{"formula": "Mg2GeSiO6", "sg": "R3", "case": "R3 configuration, 75% heteroatomic pairs", "xc": "MACE-MPA-0 (machine-learned potential)", "E_rel (reference: R3 ordering, 25% unlike pairs) [meV atom⁻¹]": 83.06}